DFT results

1. Ta₃Si (P4₂/n), non-spin-polarized: r²SCAN+rVV10 heat of formation -0.5 eV atom⁻¹ [measured: Ta3Si (P42/n): formation enthalpy = -154 kJ/mol (298 K)]